{"compound": "HfS2 (P-3m1) with P on 2.08% of the S sites (6.2×10²⁰ cm⁻³)", "system": "bulk layered crystal, periodic array of neutral dopants, at the undoped r2SCAN+rVV10 lattice, no spin-orbit coupling", "method": "LAK on r2SCAN+rVV10 geometries", "remark": "not checked against measurements; the valence band edge is ill-defined", "theoretical average minority-spin P p-level energy in the gap above the valence-band edge [eV]": 0.66, "theoretical E_min − E_VBM of the minority-spin P p in-gap band [eV]": 0.60, "theoretical upper band edge of the in-gap P p level (minority spin) above the VB edge [eV]": 0.70, "occupation of the minority-spin P p level in the band gap [%]": 0.0, "P weight of the minority-spin P p gap level [%]": 35}